Simulation summary

a BaPdAs(11-20) slab (P-6m2) (8.6 Å film) was studied in PBEsol, where its surface energy σ equals 0.89 J m⁻². a NiAlNO(101) slab (P4/nmm) (12.5 Å film) was studied in PBEsol, where its density of states within about 0.2 eV of the Fermi energy equals 0.423 states/eV per atom. Molybdenum replacing vanadium (Mo_{V}) in A15 V3Ge (16.7% Mo) was studied in PBEsol, where its density of states within about 0.4 eV of the Fermi energy equals 1.099 states/eV per atom. Lead replacing hafnium (PbHf) in Hf2Zr5NbN8 (P2/m) (1 in 4) was studied in r2SCAN, where its lattice parameter along the a axis equals 6.533 Å, its cell length b equals 4.584 Å, its unit-cell parameter c equals 7.267 Å, its mean dopant-site bond length (CN = 6) equals 2.481 Å and its volumetric strain based on volume per atom equals 2.965 %. An atomically thin sheet of Ta2S (P4/nmm) (2 layers) was studied in r2SCAN+D3(BJ), where its work function Φ equals 3.85 eV. Within LDA, Cr2CuAgSbS6 (C2) is found to have a net magnetization of 0.45 μB/atom. Within PBEsol+D3(BJ), the (010) surface of K2HgTe2 (C2/m) (14.1 Å film) is found to have a valence band maximum below the vacuum level of 4.73 eV. Within PBEsol+DMFT, a slab cut parallel to the (100) plane of FeIr2Pt (about 8 Å thick, with Mn for the outermost Fe) is found to have a largest long-lived d-shell local moment in the paramagnetic state of 3.867 μ_B and a largest instantaneous d-shell moment m_inst of 3.977 μ_B. Within r2SCAN+rVV10, MnFe3PtPd (Pmm2) is found to have a theoretical bandgap of 0.00 eV. Within HISS, titanium replacing niobium (TiNb) in Cu3Nb2O8 (P-1) (1 in 4) (remark: not the ground state) is found to have a theoretical energy gap between occupied and unoccupied states of 2.088 eV, a total magnetization of the cell of 5 μ_B and a largest local magnetic moment (spin contribution) of 0.796 μ_B. Within HSE06+D3(BJ), ScSe5 (Cmcm) is found to have a theoretical bandgap of 0.00 eV. Within HSE06, YScIr6B (F-43m) is found to have a theoretical bandgap of 0.00 eV. Within MACE-MPA-0 (machine-learned potential), WPd4 (I4/m) is found to have a formation enthalpy of -0.10 eV per atom. Within HSE06, a Ta4Mo3(11-20) slab (R3m) (4.5 Å film) is found to have a theoretical bandgap of 0.00 eV. The (10-10) surface of Sc3Pt2Sn3 (P-62m) (19.3 Å film) was studied in SOGGA (remark: doubtful: it includes the strain energy of another functional's geometry), where its surface energy σ equals 1.62 J m⁻². A neutral tungsten vacancy defect (VW) (next to 1 Mo, 3 Nb and 4 W) in Nb2W3Mo2 (R-3m) (28-atom cell, from the pure elements) was studied in PET-MAD-S 1.6 (machine-learned potential), where its E_form equals 3.49 eV. Tantalum replacing titanium (TaTi) in Ti4Ir7Si6 (Im-3m) (1 in 8) was studied in vdW-DF-cx, where its density of states within about 0.4 eV of the Fermi energy equals 0.791 states/eV per atom. Within r2SCAN, bromine replacing sulfur (BrS) in ordered Cd0.5Hg0.5S0.25Se0.75 (Pm) (1 in 4) is found to have a substitutional energy of 0.20 eV. A neutral gallium vacancy defect (VGa) (site 2 of 2) in ordered Mg0.5Zn0.5Rh2Ga (P4/mmm) (32-atom cell, from the pure elements) was studied in AM05 (remark: doubtful: it includes the strain energy of another functional's geometry), where its E_form equals 4.59 eV. Neutral hydrogen at an interstitial site (H_{i}) in Ba6AgN (R-3) (32-atom cell, from the pure elements) was studied in r2SCAN+SOC (remark: doubtful: it includes the strain energy of another functional's geometry), where its E_form equals -0.79 eV. Within vdW-DF-C09, spinel Mg2VO4 is found to have a density of states within about 0.4 eV of the Fermi energy of 0.368 states/eV per atom, a degree of spin polarisation around E_F of 99.83 % and a largest local magnetic moment (spin contribution) of 0.939 μ_B. K2TlAgH4 (Imm2) was studied in PBEsol, where its effective mass of electrons equals 0.42 m_e. Within PBEsol, a RaPbTeO6(11-20) slab (P312) (8.3 Å film) is found to have a surface energy σ of 0.91 J m⁻². A neutral silver vacancy defect (VAg) (next to 2 Ag and 10 Au) in Au7Ag5 (C2/m) (36-atom cell, Au-rich) was studied in HSE06 (remark: doubtful: it includes the strain energy of another functional's geometry), where its E_form equals 0.65 eV. Within r2SCAN, a Sc5IrIn4(110) slab (P4/mmm) (6.7 Å film) (remark: doubtful) is found to have a work function Φ of 3.87 eV. Na2HOBr (P21/m) was studied in HSE06, where its theoretical minimum vertical band gap equals 4.759 eV. Cobalt replacing nickel (CoNi) in MgNi2In4 (R-3m) (1 in 8) was studied in HSE06, where its density of states within about 0.4 eV of the Fermi energy equals 0.405 states/eV per atom. Within PBEsol, a slab cut parallel to the (010) plane of Rh3CuZn2 (about 13 Å thick ({110} on the underlying cubic axes), with Ag for the outermost Cu) is found to have a mean nearest-neighbour distance of 2.565 Å, a thickness t measured between outermost atomic centres of 11.46 Å and a substituent–host NN distance in the slab of 2.703 Å. Within r2SCAN, the neutral sulfur self-interstitial (S_{i}) in Tl2PbHfS4 (C2/c) (32-atom cell) is found to have a maximum change in position of a host atom of 0.614 Å. Mg substituting for Pd in kotulskite (PdTe) (P63/mmc) (1 in 16) was studied in r2SCAN+SOC, where its density of states within about 0.4 eV of the Fermi energy equals 0.504 states/eV per atom. Within r2SCAN, a Pb3S2Se(010) slab (P21/m) (12.0 Å film) is found to have a mean nearest-neighbour distance of 2.749 Å, a film thickness t from the outermost nuclear positions of 9.080 Å and a min. internuclear distance of 2.695 Å. a RbO4I(001) slab (I41/a) (9.7 Å film) was studied in MVS, where its theoretical bandgap equals 4.03 eV.